Calculated properties

| Compound | Space group | Theory | Result |
|---|---|---|---|
| Na$_{2}$CsBS$_{3}$ | No. 59 | r2SCAN+rVV10 | electron effective mass along a 0.83 m₀; electron effective mass along c 4.6 m₀; electron m* (∥ b) 4.7 m₀ |
| Sc4PtAu3 | Pmm2 | r²SCAN | real permittivity ε′ at 633 nm -6.3; imaginary part of the relative permittivity at 633 nm 13 |